Crystal  Symmetry  System  Functional  Remark  Result
H-occupied O vacancy in amorphous Ga-Zn oxide with Ga:Zn = 1:1  -  mean over 4 sites with 1 Ga + 3 Zn around the site  HSE  a learned potential made the glass; not checked against measurements; the RPA puts such levels lower in energy; some of its traps are shallow in r2SCAN, and may ionise in a larger cell  transition level below conduction band (+1/-1) -0.33 eV; transition level below conduction band (+1/-1, after any downhill hop at each charge) -0.38 eV
diamond cubic Si  Fd-3m  N on Si's site next to a vacancy of Si, charge +1, C3v symmetry, local vibrational mode: the only one, 2-fold degenerate  HSE06 at r2SCAN's lattice  -  harmonic wavenumber (64-site cell, one k-point) 683 cm-1
the reaction cyclo[C(CH(CH3)2)CH2CH2CH(CH3)CH2CH2]* → cyclo[C(CH(CH3)2)CH2CH2CH(CH3)CH2CH]* + H* on Ru(0001)  -  -  rev-vdW-DF2  this method missed its lab check  activation barrier from the adsorbed reactant 0.53 eV
gas-phase reaction Ga(iPr)3 → GaH(iPr)2 + propene  -  -  CCSD(T)//PBE0-D3(BJ)  not checked against measurements  reaction enthalpy at 298 K 95.3 kJ/mol
indium gallium oxide (amorphous, 3 In per 1 Ga)  -  O atom (bonded to 1 In and 2 Ga at 1.84 to 2.22 Å), defect-free, quenched sample 4  HSE06 on r2SCAN geometries  such values missed their lab check; a learned potential made the glass  quadrupole coupling C_Q of ¹⁷O 5.59 MHz
pristine am-Al2O3 surface  -  Cl atom (bonded to Al of the surface) of reacted HCl (split into Cl (on Al) and H (on O)), coverage 0.90 per nm²  r2SCAN on r2SCAN+rVV10 geometries  one small patch, and a learned potential made the glass; other products may be lower  Bader charge of Cl (ground state) -0.82 e; Bader charge of Cl (with the core hole, counting its charge) 0.04 e; adsorbate's gain of Bader electrons with the core hole (which overstates the charge transfer) 0.14
gaseous SiHClI2  -  name: chlorodiiodosilane  ωB97M-V//ωB97X-D3(BJ)  -  change in the cation's energy on relaxing from the neutral's geometry (the cation is rearranged) -0.48 eV
Si surface vacancy on B20 RhSi(110) (Si-terminated)  -  ideal cut, lowest-energy termination  RPBE  the same calculation in r2SCAN missed its lab check on pure metals' adatoms; a lower path may exist  migration barrier (across [001]) 1.92 eV; activation energy of diffusion, formation plus migration (across [001], stoichiometric crystal at 300 °C) 2.46 eV
Er-doped tetragonal (P42/nmc) ZrO2 with Er on 6.25% of cation sites and compensating vacancies on 1.56% of O sites  -  clamped to the polar phase's (001) plane at 0% biaxial strain, in its own lowest orientation, one quasi-random Zr30Er2O63 cell  r²SCAN  not checked against measurements  shortest edge of the pseudocubic cell 5.086 Å; middle edge of the pseudocubic cell 5.105 Å; longest edge of the pseudocubic cell 5.294 Å
Si-decorated Σ3 (111)[1-10] STGB of BCC Mo  -  1.45 solute atoms per nm²  GGA-PBEsol  the same calculation in r2SCAN missed its lab check  segregation energy from its most stable site in bulk Mo (negative if bound) (most stable site) -0.81 eV
hydroxylated (-111) surface of monoclinic ZrO2, with 4.5 bridging OH groups per nm²  -  Hf(NO3)4 adsorbed, 1.33 nm² cell, gas at 10 Pa  transition-state theory on r2SCAN+rVV10  not checked against measurements; includes a rearrangement of the surface; the adsorbed molecule has a nearly broken bond  log10 of the equilibrium fractional coverage by the intact molecule, ignoring reactions (250 °C) 0.0
diffusion of the Al vacancy along the coincidence interface of Al3Sc(111) with Ti(0001)  -  matched at 1:4 surface cells, rotated by 0°, Ti strained by -1.6% and -1.6%  r²SCAN  this method missed its lab check; an idealized interface  migration barrier (along [10-1]) 1.14 eV; migration barrier (along [-12-1]) 1.14 eV; migration barrier in the easiest direction minus the bulk's 0.08 eV; migration barrier in the easiest direction minus the bulk's, plus the segregation energy 0.35 eV
surface decomposition of SiH3F* to SiH2F* + H* on the Si termination of tetragonal-phase WSi2(112)  -  -  r2SCAN+rVV10//rev-vdW-DF2  the same calculation in rev-vdW-DF2 missed its lab check  activation barrier from the adsorbed reactant 0.26 eV; energy of the transition state relative to the gas-phase reactant -0.04 eV
gaseous InH2(SiMe3)  -  name: dihydrido(trimethylsilyl)indium  ωB97M-V without VV10//ωB97X-D3(BJ)  not checked against measurements  mean static electronic polarizability 16.3 Å³
amorphous Si3N4 surface with 4.3 NH2 nm⁻² and 4.3 NH nm⁻²  -  reaction Mo(CO)6 → MoC6O6(NH2)* (in which the surface's Si-N bond parts, with what it took from the surface in brackets) at a full inhibitor layer of HCOOH (bound by HCOOH + NH2* → CHO2* + NH3; 4.3 per nm²), 1.16 nm² cell, gas at 10 Pa  transition-state theory on optB88-vdW//r2SCAN+rVV10  not checked against measurements; its edge-sharing tetrahedra may be unusually reactive; one patch of a glass that a learned potential made; the slab has a lower form; with estimated vibrations  log10 of the net rate per site in s⁻¹, ignoring competing reactions (150 °C) -11.8; log10 of the net rate per site in s⁻¹, ignoring competing reactions (250 °C) -10.0; log10 of the net rate per site in s⁻¹, ignoring competing reactions (350 °C) -8.7
one Ca atom on suspended single-layer 1H-TaS2 containing one Ta vacancy  -  -  RPBE on rev-vdW-DF2 geometries  the same calculation in r2SCAN+rVV10 missed its lab check  binding energy (at its deepest site, against the free atom, positive if bound) 5.25 eV; energy relative to the free atom (at the transition state for passing through) -4.37 eV; energy relative to an adatom on the pristine sheet (at its deepest site) -1.08 eV; energy relative to an adatom on the pristine sheet (at the transition state for passing through) -0.19 eV